Computed values

PBE predicts that Se_I (next to 2 Cd) in ordered Cd0.5Mg0.5BrI [Pmm2, orthorhombic] (1 of 8 replaced) has a net spin magnetisation per cell of 1 μB and a largest local magnetic moment (spin contribution) of 0.347 μB.